Calculated properties

Within TASK on r2SCAN geometries, the I1 stacking fault on (0001) in gallium(III) arsenide (P6$_{3}$mc, hexagonal) (periodic images 49 Å apart) (remark: not checked against measurements) is found to have a calculated E$_{g}$ without the fault of 1.676 eV.